First-principles data

InGaSSe (P3m1, no. 156), neutral vacant Ga site (Va_Ga) (next to 1 Ga and 3 S), 32 atoms per supercell
functional: PBE+D3
net spin magnetisation per cell: 0.999 μ_B
largest on-site spin moment: 0.075 μ_B

ordered Sn0.25Si0.25Ge0.5 (P3m1, no. 156), As on the Ge site (As_Ge) (next to 4 Si), 1-in-16 replacement
functional: HSE03
remark: doubtful
net spin magnetisation per cell: 0.001 μ_B
largest on-site spin moment: 0.029 μ_B

LaYNb2O8 (C2, no. 5), Mo on the Nb site (Mo_Nb) (site 2 of 2), 1-in-4 replacement
functional: WC
net spin magnetisation per cell: 1 μ_B
largest on-site spin moment: 0.701 μ_B

IrPd2 (P-3m1, no. 164), Co on the Ir site (Co_Ir), 1-in-9 replacement
functional: GGA-PBE
remark: doubtful
net spin magnetisation per cell: 4.04 μ_B

reidite (zirconium(IV) silicate), Nb on the Zr site (Nb_Zr), 1-in-4 replacement
functional: GGA-PBEsol
net spin magnetisation per cell: 1 μ_B
largest on-site spin moment: 0.781 μ_B

MgCdSn2O6 (R3, no. 146), Al on the Sn site (Al_Sn) (site 1 of 2), x_Al = 25%
functional: GGA-PBEsol
net spin magnetisation per cell: 0.998 μ_B
largest on-site spin moment: 0.109 μ_B

Zr2SiGeO8 (I-4, no. 82), neutral vacant Zr site (Va_Zr) (site 2 of 2), 24 atoms per supercell
functional: GGA-PBE
net spin magnetisation per cell: 3.999 μ_B
largest on-site spin moment: 0.636 μ_B

Au2O3 (Fdd2), N substituting for O (2-fold site), 16.7% N
functional: r²SCAN
net spin magnetisation per cell: 1 μ_B
largest on-site spin moment: 0.654 μ_B